* In8PCAs6 [P1], close pair: r2SCAN meta-GGA shortest distance between the two C atoms 3.929 Å